First-principles data

A (112̄0) slab of Zr₂Zn₂GaAl (about 8 Å thick) was studied in MS0, where its density of electronic states g(E) within roughly 0.2 eV on either side of the Fermi level equals 0.560 states/eV per atom.

Within GGA-PBEsol, Sr₂AgAl (P2₁/m, monoclinic) is found to have a density of electronic states g(E) within roughly 0.2 eV on either side of the Fermi level of 0.759 states/eV per atom, a Hill shear modulus of 9.87 GPa, an E_Hill of 26.68 GPa, a polycrystalline Poisson's ratio ν (Hill average) of 0.351, a longitudinal wave velocity of the polycrystalline aggregate of 3.248 km/s and a polycrystalline transverse sound velocity of 1.556 km/s.

BaZn₂AlGe (I4mm, tetragonal) was studied in r²SCAN, where its density of electronic states g(E) within roughly 0.2 eV on either side of the Fermi level equals 0.311 states/eV per atom.

The (110) surface of TiNb2Mo (Fm-3m) (6.8 Å film) was studied in HISS, where its density of electronic states g(E) within roughly 0.2 eV on either side of the Fermi level equals 0.960 states/eV per atom.

The (010) surface of VRh5 (Cmmm) (22.5 Å film) was studied in LDA (VWN), where its density of electronic states g(E) within roughly 0.2 eV on either side of the Fermi level equals 0.920 states/eV per atom.

Within vdW-DF-cx, a (110) film of Zr4FeAg (about 9 Å thick) is found to have a density of electronic states g(E) within roughly 0.2 eV on either side of the Fermi level of 0.981 states/eV per atom.

Within r²SCAN, a MoVC₂(101̄0) slab (P3̄m1, trigonal) (12.4 Å film) is found to have a density of electronic states g(E) within roughly 0.2 eV on either side of the Fermi level of 0.654 states/eV per atom.

Within optPBE-vdW, Ag5In2Sn2 (P-1) is found to have a density of electronic states g(E) within roughly 0.2 eV on either side of the Fermi level of 0.271 states/eV per atom.

Within GGA-PBEsol, a Rh₂AgSn₄(101̄1) slab (R3̄m, rhombohedral) (7.3 Å film) is found to have a density of electronic states g(E) within roughly 0.2 eV on either side of the Fermi level of 0.529 states/eV per atom.

a SrRh₂Bi₂(010) slab (P2₁/m, monoclinic) (9.5 Å film) was studied in r²SCAN, where its density of electronic states g(E) within roughly 0.2 eV on either side of the Fermi level equals 0.666 states/eV per atom.

Within TM, a NiAgAl₂(110) slab (P4/mmm, tetragonal) (10.2 Å film) (remark: doubtful) is found to have a density of electronic states g(E) within roughly 0.2 eV on either side of the Fermi level of 0.341 states/eV per atom.

The (100) surface of Ti4Nb4Zn (I4/mmm) (14.0 Å film) was studied in LDA, where its density of electronic states g(E) within roughly 0.2 eV on either side of the Fermi level equals 1.296 states/eV per atom.